First-principles data

crystal, space group, functional, theoretical VBM–CBM gap [eV]
TlBiBr4, #65, GLLB-SC, 2.5